According to RPBE//rev-vdW-DF2, MoO2Br2* → MoOBr2* + O* on Mo(110) precovered with 5.3 Br/nm² (slab cell with a surface area of 1.12 nm²) (remark: the saddle has no imaginary mode on a rigid slab; the layer rearranges into a higher form than its reference, and a lower one may exist; the top lies below the separated reactants or products) has an ETS − E(gas-phase reactant) of -1.00 eV and a ΔEa,app (covered − clean), with gas-phase reference states of 1.97 eV. According to transition-state theory on r2SCAN+rVV10, the reaction Ru(EtCp)2 → C14H17Ru* + H* (by C-H scission; Ru(EtCp)2 = bis(ethylcyclopentadienyl)ruthenium) at a full inhibitor layer of ethanol (bound by EtOH → C2H5O* + ½ H2; 5.4 per nm²), less one molecule per cell, on pristine Co(0001) (cell footprint 1.47 nm², gas pressure set to 10 Pa) (remark: not checked against measurements; an unconfirmed saddle; assumes that the H is carried off; the reference layer relaxed to a lower form; with estimated vibrations) has a log₁₀ of the net reaction rate per surface site (s⁻¹) at 150 °C, side reactions ignored of -10.3, a log₁₀ of the net reaction rate per surface site (s⁻¹) at 250 °C, side reactions ignored of -8.6 and a log₁₀ of the net reaction rate per surface site (s⁻¹) at 350 °C, side reactions ignored of -7.4. At the ωB97M-V/SMD//B3LYP-D4 level, the third transition state of the Si-N bond rupture mechanism in the wet etching of SiCN by aqueous HF2⁻ (cluster model Si(CH3)2(NH2)-NHSiH3) (3 further explicit waters, etchant at 1 mol/L, associative path; at this point: Si-N breaks and H transfer) shows a Si-N Wiberg bond order (bond to the leaving group) of 0.31, a partial charge on the central Si from IAO population analysis of 1.66 e and an IAO partial charge of the leaving nitrogen atom of -0.98 e. At the transition-state theory on optB88-vdW//r2SCAN+rVV10 level, MoO2Cl2 adsorbed on H-terminated Si(110) (one H per top-layer Si atom) (cell footprint 1.25 nm², gas pressure set to 10 Pa) (remark: not checked against measurements) shows a common logarithm of the fraction of sites occupied by the intact molecule at equilibrium at 250 °C, disregarding reactions of -8.8. At the HSE06 on r2SCAN geometries level, an O atom (bonded to 2 In, 1 Ga and 1 Zn; to 1 In, 1 Ga and 1 Zn without the defect; 2.21 Å from the defect) at an O vacancy (charge +2; the missing O was bonded to 1 In, 2 Ga and 1 Zn; nearest metals Ga at 2.2 Å, Ga at 2.2 Å, In at 2.3 Å, Zn at 2.7 Å and In at 3.3 Å) in amorphous InGaZnO4 (remark: such values missed their lab check; a learned potential made the glass) shows a NQCC C_Q for ¹⁷O of -2.95 MHz. At the RPBE ΔSCF on r2SCAN+rVV10 geometries level, a surface Al atom (bonded to 6 Ru and 4 Al, and to Cl of the adsorbate; level with the adsorbate-free surface's top heavy atom) beside reacted AlMe2Cl (split into C2H6Al (on Ru) and Cl (on Al and Ru)) on clean RuAl(110) (adsorbed at a surface density of 1.00 × 10¹⁴ per cm²) (remark: its lab check passed, but had no case like this; other products may be lower) shows an Al 2p3/2 chemical shift referenced to the substrate's own Al 2p3/2 line of 0.76 eV. At the r2SCAN+rVV10 level, the reaction Si-C + NH3 → Si-NH2 + H-C of one molecule with one Si-C bond in hydrogenated amorphous silicon carbon nitride (SiCN:H) with 39 at.% H (model composition Si36N22C28H54) (initial state with the molecule beside one typical 1.9 Å bond, which joins the target Si (neighbors: 1 N, 3 C) to the leaving C (neighbors: 1 H, 3 Si, angles to this bond 104°, 110° and 121°)) (remark: the glass is a bond-switching model) shows a leaving-group distance d(Si–C_lg) at the attacked Si of 1.92 angstrom, a Si(attacked)–N(molecule) distance of 2.10 angstrom, an internuclear distance r from the transferred H to the N of the attacking molecule of 1.02 angstrom and a distance d(C–H) between the leaving and transferred atoms of 2.83 angstrom. At the r²SCAN level, an O atom (bonded to 1 In and 2 Ga; 3.17 Å from the defect) at interstitial H (charge -1; as a hydroxyl; nearest metals Ga at 2.6 Å, Ga at 2.6 Å, In at 2.8 Å, Ga at 3.1 Å and Ga at 3.1 Å) in a-In-Ga-O (cation ratio In:Ga = 1:5) (remark: not checked against measurements; a learned potential made the glass; metals trap two of the electrons, and in HSE06 such forms are almost never as stable as charge +1; without the cell's charged background, about 0.2 eV higher per unit of positive charge; with the core hole its sign may differ) shows a ΔEB(O 1s, initial state) with respect to the pristine-film O average of 0.08 eV and an O 1s BE shift (initial state only, same atom, defective minus pristine) of -0.49 eV. According to HSE06 ΔSCF on r2SCAN+rVV10 geometries, an N atom (in C12H34N4Zr; bonded to H, 2 C and Zr; donating an H bond to O) of reacted Zr(NEtMe)4 (turned into C12H34N4Zr (with H2 from the slab, on O)) on amorphous SiO2 with 4.1 OH groups/nm² (adsorbed at a surface density of 0.69 × 10¹⁴ per cm²) (remark: not checked against measurements; one small patch, and a learned potential made the glass; the surface is metastable, as it has a lower form; other products may be lower) has a N 1s CLS vs. N bonded to 2 C and Zr in gaseous tetrakis(ethylmethylamido)zirconium(IV) of 2.57 eV. According to GGA-PBEsol, O-vacancy-assisted migration of O-site F in magnesium monoxide (MgO) (space group Fm-3m) (path: the lowest for long-range travel, charge +1) (remark: a rival form or path lies close; not checked against measurements) has a pressure derivative of the migration barrier, dE_m/dP of 10.6 Å^3, a rate of change of the diffusion barrier with equibiaxial tensile strain in the (001) plane, lowest value over orientations of -164 meV/%, a rate of change of the diffusion barrier with equibiaxial tensile strain in the (001) plane, highest value over orientations of -133 meV/%, a smallest signed change in migration barrier per unit tensile strain over all orientations, uniaxial stress along [110] of -129 meV/% and a max. dE_m/dε over orientations (uniaxial stress ∥ [110], tensile ε > 0) of -24 meV/%. According to PBE0-D3(BJ)//ωB97X-D3(BJ), dissociative electron attachment to gas-phase SnHI2 yielding I⁻ and SnHI (remark: not checked against measurements) has a thermochemical threshold at 0 K of -1.47 eV. At the scalar-relativistic Hartree-Fock level, the He + O system (two neutral atoms in free space) (lowest state found, head-on (180° c.m. scattering), c.m. energies) (remark: not checked against measurements) shows a distance of closest approach r0 at E = 1 eV of 1.568 angstrom, a distance of closest approach r0 at E = 3 eV of 1.280 angstrom, a distance of closest approach r0 at E = 10 eV of 0.713 angstrom, a distance of closest approach r0 at E = 30 eV of 0.533 angstrom, a distance of closest approach r0 at E = 100 eV of 0.3724 angstrom and a distance of closest approach r0 at E = 300 eV of 0.241 angstrom.